First-principles data

Compound; Symmetry; Theory; Remark; ΔEf [eV per atom]
Cd2HgZn3Se6; P3m1, #156; mBEEF; doubtful: it includes the strain energy of another functional's geometry; -0.60